DFT results

## Ti₃Nb₂Zn intermetallic [#65], keeping the Ti₃Mo₂Zn lattice
WC results
density of states within about 0.2 eV of the Fermi level: 1.242 states/eV per atom

## Ga4N2PAs [Pm]
r²SCAN results
density of states within about 0.2 eV of the Fermi level: 0.089 states/eV per atom